Calculated properties

Within ωB97X-V, the reactant complex of the gas-phase ligand exchange WHCl4 + BH3 → WH2Cl3 + BH2Cl (doublet) is found to have an additional inter-reactant W–B bond distance of 2.38 Å, a W–B Mayer BO (additional inter-reactant bond) of 0.50, an additional inter-reactant H–B bond distance of 1.31 Å, a H–B Mayer BO (additional inter-reactant bond) of 0.51, a net charge of the first reactant fragment from Hirshfeld population analysis of 0.12 e and a Nα − Nβ on the first reactant fragment of 0.98.